* SrHgO$_{2}$ (R-3m): r²SCAN crystal density 6.58 g/cm3, formation energy ΔE$_{cp}$ relative to the most competing phases -161 meV per atom, cohesion energy 3.84 eV/atom